Computed values

Task: estimate the r²SCAN result for Ti3IrGa2 (space group C2/c).
Answer: bare intraband plasma frequency ħω_p 2.24 eV, minimum Drude plasma frequency over polarization directions 2.13 eV, lowest plasmon frequency 16.20 eV, solar energy absorption of an opaque layer 43 %, T_vis of a 10 nm film 19 % and hyperbolic bandwidth 0.00 eV

Task: estimate the r²SCAN result for ZrTi2S (space group Pnma).
Answer: bare intraband plasma frequency ħω_p 2.18 eV, lowest plasmon frequency 19.80 eV, solar energy absorption of an opaque layer 43 %, T_vis of a 10 nm film 19 %, hyperbolic bandwidth 0.00 eV and mean interband ε″ (800–2500 nm) 42

Task: estimate the r²SCAN result for Hf2NbRh (space group P4/mmm).
Answer: bare intraband plasma frequency ħω_p 4.73 eV, minimum Drude plasma frequency over polarization directions 3.41 eV, lowest plasmon frequency 13.88 eV, −Re(ε)/Im(ε) at a wavelength of 633 nm 0.38, solar energy absorption of an opaque layer 36 % and T_vis of a 10 nm film 28 %

Q: What does r²SCAN give for Ni2GaGe (space group P21)?
A: The bare intraband plasma frequency ħω_p is 3.99 eV, the minimum Drude plasma frequency over polarization directions is 3.79 eV, the lowest plasmon frequency is 18.01 eV, the −Re(ε)/Im(ε) at a wavelength of 633 nm is 0.01, the solar energy absorption of an opaque layer is 44 % and the T_vis of a 10 nm film is 22 %.